DFT results

formula; symmetry; system; functional; result
wurtzite BeO; P63mc; Bi on Be's site; r2SCAN meta-GGA; "Bader charge of the Bi atom (defect charge +3) 2.52 e; Bader charge of the Bi atom (defect charge +2) 2.17 e; Bader charge of the Bi atom (defect charge +1) 1.92 e; Bader charge of the Bi atom (defect charge 0) 1.33 e; Bader charge of the Bi atom (defect charge -1) 0.69 e; Bader charge of the Bi atom (defect charge -2) 0.11 e"
cubic BAs; F-43m; Bi dopant on a B site (Bi_B); r2SCAN meta-GGA; "Bader charge of the Bi atom (defect charge +2) 0.50 e; Bader charge of the Bi atom (defect charge +1) 0.51 e; Bader charge of the Bi atom (defect charge 0) 0.56 e"
3R-MoS2; R3m; Bi on Mo's site; r²SCAN+rVV10; "Bader charge of the Bi atom (defect charge 0) 1.31 e; Bader charge of the Bi atom (defect charge -1) 1.31 e; Bader charge of the Bi atom (defect charge -2) 1.27 e"
monoclinic Al7BN8; No. 8; bismuth-on-aluminum substitution, ordered alloy, Wyckoff position 4b, coordinated by 4 N at an average distance of 1.88 Å; r2SCAN meta-GGA; "Bader charge of the Bi atom (defect charge +2) 1.93 e; Bader charge of the Bi atom (defect charge +1) 1.68 e; Bader charge of the Bi atom (defect charge 0) 1.49 e; Bader charge of the Bi atom (defect charge -1) 1.01 e; Bader charge of the Bi atom (defect charge -2) 0.68 e"